formula	space group	case	theory	result	expt.
tetragonal Ge₅C₃	P4̄m2, #115	-	DFT (r2SCAN)	density of states within about 0.2 eV of the Fermi level 0.225 states/eV per atom	-
PtPd2Au	P4/mmm	-	HSEsol	density of states within about 0.2 eV of the Fermi level 0.694 states/eV per atom; mean Fermi velocity 5.043 10⁵ m/s	-
tetragonal GdIr₂Ga₂	I4/mmm, #139	-	WC	density of states within about 0.2 eV of the Fermi level 0.532 states/eV per atom; spin polarisation near the Fermi level -13.50 %; largest spin moment on one atom 6.966 μB	-
AuAg2Zn	P4/mmm	on the lattice of AuCu2Zn	MN12-SX	density of states within about 0.2 eV of the Fermi level 0.215 states/eV per atom; mean Fermi velocity 13.30 10⁵ m/s	-
rhombohedral Nb₂Mo₃	R3̄m, #166	at 6 GPa	DFT (r2SCAN)	density of states within about 0.2 eV of the Fermi level 0.534 states/eV per atom	-
rhombohedral Mg₄AuAg₂	R3̄m, #166	-	r2SCAN+SOC	density of states within about 0.2 eV of the Fermi level 0.250 states/eV per atom	-
trigonal MgYNi₂Bi₂	P3̄m1, #164	-	r2SCAN+rVV10	density of states within about 0.2 eV of the Fermi level 0.433 states/eV per atom	-
tetragonal ordered TiVGe₀.₅Si₀.₅	P4mm, #99	-	HISS	density of states within about 0.2 eV of the Fermi level 0.370 states/eV per atom	-
trigonal RuRh₂	P3̄m1, #164	-	DFT (r2SCAN)	density of states within about 0.2 eV of the Fermi level 1.044 states/eV per atom; mean Fermi velocity 5.627 10⁵ m/s; Drude plasma energy (mean over directions) 8.984 eV; Drude plasma energy (in the basal plane) 9.530 eV; Drude plasma energy (along c) 7.780 eV; resistivity times mean free path, ρλ (mean over directions) 4.154 10⁻¹⁶ Ω m²	-
rhombohedral Sc₄Au₃In	R3̄m, #166	at 4.5 GPa	DFT (r2SCAN)	density of states within about 0.2 eV of the Fermi level 0.650 states/eV per atom	-
tetragonal La₂MgO₂	I4/mmm, #139	-	DFT (LDA)	density of states within about 0.2 eV of the Fermi level 0.730 states/eV per atom	-
monoclinic ordered CSi₀.₅Ge₁.₅	Cm, #8	-	DFT (r2SCAN)	density of states within about 0.2 eV of the Fermi level 0.151 states/eV per atom	-
hexagonal Mg₂ZnAl	P6₃/mmc, #194	-	DFT (r2SCAN)	density of states within about 0.2 eV of the Fermi level 0.329 states/eV per atom	-
Hf2LiIn	P4/mmm	-	WC	density of states within about 0.2 eV of the Fermi level 0.456 states/eV per atom; mean Fermi velocity 3.194 10⁵ m/s	-
MnTe2	P-3m1	on the lattice of VTe2	r2SCAN+rVV10	density of states within about 0.2 eV of the Fermi level 0.418 states/eV per atom; mean Fermi velocity 6.221 10⁵ m/s; spin polarisation near the Fermi level 71.68 %; largest spin moment on one atom 3.564 μB	unstrained MnTe2 (pyrite, Pa-3): ordered moment = 5 μB (for Mn)
V3W2	I4/mmm	-	DFT-PBEsol	density of states within about 0.2 eV of the Fermi level 1.022 states/eV per atom; shear modulus (Hill average) 50.85 GPa; Young's modulus (Hill average) 142.7 GPa; elastic constant C11 363.6 GPa; elastic constant C12 180.2 GPa; elastic constant C13 189.6 GPa	-